First-principles data

HfZrCTe (P$\bar{3}$m1, No. 164) | DFT (r2SCAN) | plasma frequency 3.36 eV | Fermi velocity v$_{F}$ (rms) 6.40 ×10⁵ m/s | product of resistivity and mean free path 28.7 ×10⁻¹⁶ Ω m² | plasma frequency along the direction where it is lowest 2.95 eV | maximum Drude plasma frequency 3.55 eV | electrical resistivity times electron mean free path (ρ·λ) for transport along the best axis 25.1 ×10⁻¹⁶ Ω m²
Y$_{2}$Cu$_{2}$Ga (C2/c, No. 15) | DFT (r2SCAN) | plasma frequency 2.69 eV | Fermi velocity v$_{F}$ (rms) 3.45 ×10⁵ m/s | product of resistivity and mean free path 25.3 ×10⁻¹⁶ Ω m² | plasma frequency along the direction where it is lowest 2.36 eV | maximum Drude plasma frequency 3.12 eV | electrical resistivity times electron mean free path (ρ·λ) for transport along the best axis 20.0 ×10⁻¹⁶ Ω m²
Co$_{2}$Se (Cmcm, No. 63) | r2SCAN+rVV10 | plasma frequency 3.75 eV | Fermi velocity v$_{F}$ (rms) 3.38 ×10⁵ m/s | product of resistivity and mean free path 13.6 ×10⁻¹⁶ Ω m² | plasma frequency along the direction where it is lowest 2.17 eV | maximum Drude plasma frequency 4.44 eV | electrical resistivity times electron mean free path (ρ·λ) for transport along the best axis 9.22 ×10⁻¹⁶ Ω m²
WRh9Ga2 (P4/mmm) | DFT (r2SCAN) | plasma frequency 4.32 eV | Fermi velocity v$_{F}$ (rms) 3.26 ×10⁵ m/s | product of resistivity and mean free path 9.46 ×10⁻¹⁶ Ω m² | plasma frequency along the direction where it is lowest 3.24 eV | maximum Drude plasma frequency 4.77 eV | electrical resistivity times electron mean free path (ρ·λ) for transport along the best axis 7.85 ×10⁻¹⁶ Ω m²
MgHf$_{3}$Zr$_{4}$N$_{8}$ (R$\bar{3}$m, No. 166) | DFT (r2SCAN) | plasma frequency 5.97 eV | Fermi velocity v$_{F}$ (rms) 7.55 ×10⁵ m/s | product of resistivity and mean free path 11.1 ×10⁻¹⁶ Ω m² | plasma frequency along the direction where it is lowest 5.50 eV | maximum Drude plasma frequency 6.18 eV | electrical resistivity times electron mean free path (ρ·λ) for transport along the best axis 10.4 ×10⁻¹⁶ Ω m²
Ba$_{2}$Cu$_{3}$AlGe$_{4}$ (P$\bar{4}$m2, No. 115) | DFT (r2SCAN) | plasma frequency 4.15 eV | Fermi velocity v$_{F}$ (rms) 5.91 ×10⁵ m/s | product of resistivity and mean free path 18.5 ×10⁻¹⁶ Ω m² | plasma frequency along the direction where it is lowest 2.25 eV | maximum Drude plasma frequency 4.83 eV | electrical resistivity times electron mean free path (ρ·λ) for transport along the best axis 14.1 ×10⁻¹⁶ Ω m²
SrNiAs2 (Cmcm) | DFT (r2SCAN) | plasma frequency 3.77 eV | Fermi velocity v$_{F}$ (rms) 5.71 ×10⁵ m/s | product of resistivity and mean free path 21.3 ×10⁻¹⁶ Ω m² | plasma frequency along the direction where it is lowest 2.28 eV | maximum Drude plasma frequency 4.69 eV | electrical resistivity times electron mean free path (ρ·λ) for transport along the best axis 15.2 ×10⁻¹⁶ Ω m²
Mg$_{4}$PdAu$_{5}$ (P4/mmm, No. 123) | DFT (r2SCAN) | plasma frequency 7.23 eV | Fermi velocity v$_{F}$ (rms) 10.7 ×10⁵ m/s | product of resistivity and mean free path 10.7 ×10⁻¹⁶ Ω m² | plasma frequency along the direction where it is lowest 7.15 eV | maximum Drude plasma frequency 7.39 eV | electrical resistivity times electron mean free path (ρ·λ) for transport along the best axis 10.5 ×10⁻¹⁶ Ω m²
LaScZnGa (F$\bar{4}$3m, No. 216) | DFT (r2SCAN) | plasma frequency 3.51 eV | Fermi velocity v$_{F}$ (rms) 3.75 ×10⁵ m/s | product of resistivity and mean free path 16.8 ×10⁻¹⁶ Ω m²
Ni$_{2}$ZnGa (Fm$\bar{3}$m, No. 225) | DFT (r2SCAN) | plasma frequency 7.02 eV | Fermi velocity v$_{F}$ (rms) 6.62 ×10⁵ m/s | product of resistivity and mean free path 6.80 ×10⁻¹⁶ Ω m²
IrO2 (P42/mnm) | DFT (r2SCAN) | plasma frequency 3.95 eV | Fermi velocity v$_{F}$ (rms) 3.70 ×10⁵ m/s | product of resistivity and mean free path 12.0 ×10⁻¹⁶ Ω m² | plasma frequency along the direction where it is lowest 3.23 eV | maximum Drude plasma frequency 4.27 eV | electrical resistivity times electron mean free path (ρ·λ) for transport along the best axis 10.7 ×10⁻¹⁶ Ω m²
CoAl$_{6}$ (Cmcm, No. 63) | DFT (r2SCAN) | plasma frequency 4.79 eV | Fermi velocity v$_{F}$ (rms) 5.51 ×10⁵ m/s | product of resistivity and mean free path 12.9 ×10⁻¹⁶ Ω m² | plasma frequency along the direction where it is lowest 4.51 eV | maximum Drude plasma frequency 5.27 eV | electrical resistivity times electron mean free path (ρ·λ) for transport along the best axis 10.9 ×10⁻¹⁶ Ω m²
La6Au2ON (P21/c) | r2SCAN+rVV10 | plasma frequency 2.15 eV | Fermi velocity v$_{F}$ (rms) 2.64 ×10⁵ m/s | product of resistivity and mean free path 31.4 ×10⁻¹⁶ Ω m² | plasma frequency along the direction where it is lowest 2.04 eV | maximum Drude plasma frequency 2.24 eV | electrical resistivity times electron mean free path (ρ·λ) for transport along the best axis 28.3 ×10⁻¹⁶ Ω m²
LaMgAgZn (F$\bar{4}$3m, No. 216) | DFT (r2SCAN) | plasma frequency 3.68 eV | Fermi velocity v$_{F}$ (rms) 5.01 ×10⁵ m/s | product of resistivity and mean free path 19.2 ×10⁻¹⁶ Ω m²
Sr$_{3}$Au$_{4}$Sn$_{7}$ (C2/m, No. 12) | DFT (r2SCAN) | plasma frequency 3.93 eV | Fermi velocity v$_{F}$ (rms) 6.56 ×10⁵ m/s | product of resistivity and mean free path 22.4 ×10⁻¹⁶ Ω m² | plasma frequency along the direction where it is lowest 3.44 eV | maximum Drude plasma frequency 4.22 eV | electrical resistivity times electron mean free path (ρ·λ) for transport along the best axis 19.9 ×10⁻¹⁶ Ω m²
Y$_{3}$Co$_{4}$Si$_{4}$ (I$\bar{4}$3m, No. 217) | DFT (r2SCAN) | plasma frequency 2.10 eV | Fermi velocity v$_{F}$ (rms) 2.62 ×10⁵ m/s | product of resistivity and mean free path 31.2 ×10⁻¹⁶ Ω m²